Computed values

DFT (PBEsol) predicts that polar orthorhombic (Pca21) HfO2 with Y on 3.12% of the cation sites and V on 3.12% of the cation sites (stress-free, one quasi-random Hf30YVO64 cell, uniform polarization reversal with the polar and spacer layers swapping roles) (remark: not checked against measurements; another path to the same state is lower) has a switching barrier of 70.2 meV per formula unit.
DFT-LDA gives (Mg, Ti)-codoped w-AlN with Mg on 8.33% and Ti on 8.33% of cation sites ((0001) film at +2% biaxial strain, one quasi-random Al40Mg4Ti4N48 cell, uniform polarization reversal through the layered hexagonal structure) (remark: not checked against measurements) a switching barrier of 148.1 meV per formula unit, an energy of the reversed state relative to the start, with the dopants left in place of 5.1 meV per formula unit and a spontaneous polarization (half the charge switched along c) of 117.8 μC/cm².
HSE06 on r²SCAN+rVV10 geometries predicts that (Ca, Ti)-codoped w-AlN with Ca on 16.7% and Ti on 16.7% of cation sites ((0001) film at +2% biaxial strain, one quasi-random Al32Ca8Ti8N48 cell, uniform polarization reversal through the layered hexagonal structure) (remark: not checked against measurements) has a switching barrier of 217.4 meV per formula unit.
DFT (PBEsol) gives Ca-substituted wurtzite ZnO (8.33% cation-site substitution) ((0001) film at +3% biaxial strain, one quasi-random Zn44Ca4O48 cell, uniform polarization reversal through the layered hexagonal structure) (remark: not checked against measurements) a switching barrier of 100.5 meV per formula unit, an energy of the reversed state relative to the start, with the dopants left in place of 0.0 meV per formula unit and a spontaneous polarization (half the charge switched along c) of 67.8 μC/cm².
r2SCAN meta-GGA gives polar orthorhombic HfO$_2$ (space group 29) with a cation-site Ti fraction of 6.25% ((001) film at 0% biaxial strain, one quasi-random Hf30Ti2O64 cell, uniform polarization reversal through the tetragonal structure) (remark: not checked against measurements) a switching barrier of 68.4 meV per formula unit, an energy of the reversed state relative to the start, with the dopants left in place of 2.1 meV per formula unit and a spontaneous polarization (half the charge switched along c) of 51.4 μC/cm².
DFT-LDA gives polar orthorhombic (Pca21) Hf0.25Zr0.75O2 with Si on 3.12% of the cation sites (stress-free, one quasi-random Zr24Hf7SiO64 cell, lowest unconstrained path found for polarization reversal in 32 formula units) (remark: not checked against measurements) a switching barrier of 12.2 meV per formula unit.
DFT (PBEsol) gives Pca2₁ HfO$_2$ with 6.25% Er on cation sites, compensated by vacancies on 1.56% of O sites ((001) film at -2% biaxial strain, one quasi-random Hf30Er2O63 cell, uniform polarization reversal with the polar and spacer layers swapping roles) (remark: not checked against measurements) a switching barrier of 64.2 meV per formula unit, an energy of the reversed state relative to the start, with the dopants left in place of 21.4 meV per formula unit and a spontaneous polarization (half the charge switched along c) of 55.1 μC/cm².
r²SCAN+rVV10 gives polar orthorhombic HfO$_2$ (space group 29) with a cation-site Ti fraction of 12.5% ((111) film at +2% biaxial strain, one quasi-random Hf28Ti4O64 cell, uniform polarization reversal with oxygen crossing the cation planes, through Pbcm) (remark: not checked against measurements) a switching barrier of 160.7 meV per formula unit, an energy of the reversed state relative to the start, with the dopants left in place of 6.1 meV per formula unit, a spontaneous polarization (half the charge switched along c) of 79.1 μC/cm² and a spontaneous polarization (normal to the film) of 45.2 μC/cm².
DFT-LDA predicts that silicon-doped wurtzite AlN (6.25% of the cation sites) with 2.08% compensating cation vacancies ((0001) film at +3% biaxial strain, one quasi-random Al44Si3N48 cell, lowest unconstrained path found for polarization reversal in 48 formula units) (remark: not checked against measurements) has a switching barrier of 60.2 meV per formula unit.
DFT (PBEsol) gives (Mg, Si)-codoped w-Al$_{0.75}$Sc$_{0.25}$N with Mg on 2.08% and Si on 2.08% of cation sites (stress-free, one quasi-random Al34Sc12SiMgN48 cell, lowest unconstrained path found for polarization reversal in 48 formula units) (remark: not checked against measurements) a switching barrier of 71.5 meV per formula unit.
r2SCAN meta-GGA gives wurtzite ZnO with Co on 8.33% of the cation sites (stress-free, one quasi-random Zn44Co4O48 cell, uniform polarization reversal through the layered hexagonal structure) (remark: not checked against measurements; a structure has almost no gap, so the k-mesh may be too coarse) a switching barrier of 119.7 meV per formula unit and an energy of the reversed state relative to the start, with the dopants left in place of 0.0 meV per formula unit.
r2SCAN meta-GGA predicts that polar orthorhombic (Pca21) HfO2 with Ba on 6.25% of the cation sites and compensating vacancies on 3.12% of the O sites ((001) film at +2% biaxial strain, one quasi-random Hf30Ba2O62 cell, lowest unconstrained path found for polarization reversal in 32 formula units) (remark: not checked against measurements) has a switching barrier of 24.1 meV per formula unit.